A neutral S-site vacancy (site 2 of 3) in Zn<sub>4</sub>Cd<sub>2</sub>S<sub>3</sub>Se<sub>3</sub> (Pm, No. 6) (24-atom simulation cell, with respect to the elemental phases) was studied in r2SCAN+D4, where its formation energy equals 3.69 eV. Within PBEsol, a neutral As-on-Sb antisite defect (next to 1 Al and 3 Ga) in Al<sub>2</sub>Ga<sub>5</sub>As<sub>3</sub>Sb<sub>4</sub> (Imm2, No. 44) (28-atom simulation cell, with respect to the elemental phases) is found to have a formation energy of -0.41 eV. A neutral Au-site vacancy (next to 1 Au, 1 In and 6 Sn) in Sn<sub>3</sub>In<sub>3</sub>Au<sub>3</sub>Pd (P3m1, No. 156) (30-atom simulation cell, with respect to the elemental phases) was studied in r2SCAN, where its formation energy equals 1.05 eV. A neutral Mg-site vacancy in AgNiMg<sub>2</sub> (Fm-3m, No. 225) (32-atom simulation cell, with respect to the elemental phases) was studied in PBEsol, where its formation energy equals 2.13 eV. Within r2SCAN+rVV10, a neutral P-site vacancy in PNO (I2<sub>1</sub>2<sub>1</sub>2<sub>1</sub>, No. 24) (48-atom simulation cell, with respect to the elemental phases) is found to have a formation energy of 9.13 eV. A neutral Ru-site vacancy in Ru<sub>2</sub>VMg (P4/mmm, No. 123) (32-atom simulation cell, with respect to the elemental phases) was studied in PET-OMat-S (machine-learned potential), where its formation energy equals 1.55 eV. A neutral Al-on-P antisite in In2Al2PSb3 (Pm) (32-atom cell, from the pure elements) was studied in MS1 (remark: doubtful: it includes the strain energy of another functional's geometry), where its formation energy equals 1.74 eV. A neutral In-site vacancy (site 3 of 3) in AlIn<sub>6</sub>P<sub>7</sub> (Cm, No. 8) (28-atom simulation cell, with respect to the elemental phases) was studied in MACE-MPA-0 (machine-learned potential), where its formation energy equals 3.16 eV. Within HSE06, a neutral Na-on-Li antisite defect in SrLi<sub>2</sub>Na<sub>2</sub>P<sub>2</sub> (R-3m, No. 166) (49-atom simulation cell, with respect to the elemental phases) (remark: doubtful: it includes the strain energy of another functional's geometry) is found to have a formation energy of 0.84 eV. A neutral Ti vacancy in TiMoN (P4/nmm) (24-atom cell, from the pure elements) was studied in PBEsol, where its formation energy equals 4.40 eV. Within PBEsol, a neutral Te-site vacancy in ordered ScTe<sub>0.5</sub>S<sub>0.5</sub> (R3m, No. 160) (28-atom simulation cell, with respect to the elemental phases) is found to have a formation energy of 3.44 eV. A neutral Ga-site vacancy in GaSc<sub>3</sub>O<sub>6</sub> (Cmc2<sub>1</sub>, No. 36) (40-atom simulation cell, with respect to the elemental phases) was studied in SevenNet-0 (machine-learned potential), where its formation energy equals 7.92 eV. A neutral Ca-site vacancy (next to 3 Ca, 1 La and 12 Zn) in Zn<sub>8</sub>LaCa<sub>3</sub> (P3, No. 143) (36-atom simulation cell, with respect to the elemental phases) was studied in LDA (remark: doubtful: it includes the strain energy of another functional's geometry), where its formation energy equals 1.36 eV. Within AM05, a neutral Cu-on-Si antisite defect (next to 6 Cu and 3 Mg) in CuMgSi (P31m, No. 157) (27-atom simulation cell, with respect to the elemental phases) (remark: doubtful: it includes the strain energy of another functional's geometry) is found to have a formation energy of 0.24 eV. A neutral Ca-site vacancy in SnCaBa<sub>2</sub>Te<sub>4</sub> (P2/m, No. 10) (32-atom simulation cell, with respect to the elemental phases) was studied in HSE06 (remark: doubtful: it includes the strain energy of another functional's geometry), where its formation energy equals 5.92 eV. Within MACE-MPA-0 (machine-learned potential), a neutral Nb interstitial in Ti3NbN (Pm-3m) (35-atom cell, from the pure elements) is found to have a formation energy of 3.85 eV. Within PBEsol, a neutral Au-site vacancy (site 2 of 2) in Au<sub>3</sub>Pd<sub>12</sub>Mn (P4/mmm, No. 123) (32-atom simulation cell, with respect to the elemental phases) is found to have a formation energy of 1.64 eV. A neutral Sr-site vacancy in In<sub>6</sub>Ag<sub>3</sub>Sr<sub>2</sub> (P31m, No. 157) (33-atom simulation cell, with respect to the elemental phases) was studied in r2SCAN, where its formation energy equals 2.88 eV. A neutral vanadium-on-P antisite defect in a sheet of VPO<sub>5</sub> (28-atom simulation cell, with respect to the elemental phases) was studied in PBEsol, where its formation energy equals 0.07 eV. Within r2SCAN+SOC, a neutral Rh-on-Au antisite defect (next to 2 Au and 6 Bi) in Bi<sub>4</sub>Au<sub>2</sub>Rh (C2/m, No. 12) (28-atom simulation cell, with respect to the elemental phases) (remark: doubtful: it includes the strain energy of another functional's geometry) is found to have a formation energy of 0.16 eV. Within SCAN+rVV10, a neutral Sb vacancy (site 8 of 8) in In3Ga5Sb8 (P3m1) (48-atom cell, from the pure elements) (remark: doubtful: it includes the strain energy of another functional's geometry) is found to have a formation energy of 1.95 eV. Within AM05, a neutral Hf-site vacancy in HfScN<sub>2</sub> (R-3m, No. 166) (28-atom simulation cell, with respect to the elemental phases) (remark: doubtful: it includes the strain energy of another functional's geometry) is found to have a formation energy of 4.16 eV. A neutral S-on-Se antisite defect in Mo<sub>3</sub>TiS<sub>6</sub>Se<sub>2</sub> (Pmm2, No. 25) (24-atom simulation cell, with respect to the elemental phases) was studied in LDA (remark: doubtful: it includes the strain energy of another functional's geometry), where its formation energy equals -0.53 eV. Within LDA, neutral interstitial Mg in Pt<sub>7</sub>MgCa<sub>2</sub>P<sub>3</sub> (I-4m2, No. 119) (26-atom simulation cell, with respect to the elemental phases) (remark: doubtful: it includes the strain energy of another functional's geometry) is found to have a formation energy of -0.76 eV. A neutral In-site vacancy (site 3 of 3) in Ga<sub>3</sub>In<sub>3</sub>AsSb<sub>5</sub> (P3m1, No. 156) (36-atom simulation cell, with respect to the elemental phases) was studied in LDA (remark: doubtful: it includes the strain energy of another functional's geometry), where its formation energy equals 1.94 eV. Within PBEsol, a neutral Zn-site vacancy (next to 4 Ni, 9 Zn and 1 Zr) in Zn<sub>7</sub>Ni<sub>5</sub>Zr (C2, No. 5) (26-atom simulation cell, with respect to the elemental phases) is found to have a formation energy of 1.50 eV. Within MACE-MPA-0 (machine-learned potential), a neutral O-site vacancy (site 2 of 3) in SnPbO<sub>3</sub> (C2/c, No. 15) (40-atom simulation cell, with respect to the elemental phases) is found to have a formation energy of 3.22 eV. Within r2SCAN, a neutral Sr-site vacancy in InZn<sub>3</sub>Pt<sub>4</sub>Sr<sub>2</sub> (P-4m2, No. 115) (30-atom simulation cell, with respect to the elemental phases) is found to have a formation energy of 3.80 eV. Neutral interstitial Si in Rh<sub>2</sub>Sr<sub>2</sub>GeSi (P4mm, No. 99) (24-atom simulation cell, with respect to the elemental phases) was studied in vdW-DF3-opt2, where its formation energy equals 0.25 eV. A neutral Se-site vacancy (site 5 of 8) in MoWNb<sub>2</sub>Se<sub>8</sub> (P1, No. 1) (24-atom simulation cell, with respect to the elemental phases) was studied in r2SCAN-L (remark: doubtful: it includes the strain energy of another functional's geometry), where its formation energy equals 2.47 eV. Within r2SCAN, a neutral Pt-on-Rh antisite in Y2RhPt5 (Pbam) (32-atom cell, from the pure elements) is found to have a formation energy of -0.69 eV. A neutral Sn-site vacancy (8-fold site) in Sn<sub>2</sub>Cd<sub>2</sub>Rb<sub>3</sub>Cs (Pm, No. 6) (32-atom simulation cell, with respect to the elemental phases) was studied in MACE-MPA-0 (machine-learned potential), where its formation energy equals 1.00 eV.